Computed values

At the r²SCAN level, ordered Sr0.5Ca1.5Si0.5Ge0.5 (Pm) shows a mean electron mass of 0.25 m_e.
According to LDA, ordered Mg0.5Zn0.5Sc2Se4 (F-43m) has a mean electron mass of 0.23 m_e.
At the TASK level, Ag3Fr4NaS4 (C2/m) shows a mean electron mass of 0.64 m_e.
According to GGA-PBEsol, AgCl6Fr2Sc (Fm-3m) (remark: doubtful) has a mean electron mass of 6.02 m_e.
According to LAK, KNa2P (Fm-3m) has a mean electron mass of 0.19 m_e.
According to HISS+SOC, a two-dimensional (2D) nanosheet of rhombohedral As2Te3 (2 layers) has a mean electron mass of 0.14 m_e.
According to LDA, MgLi2SiSe2S2 (C2) has a mean electron mass of 0.30 m_e.
At the revTPSS level, As2Ba3O2Se6 (P-3m1) shows a mean electron mass of 0.29 m_e.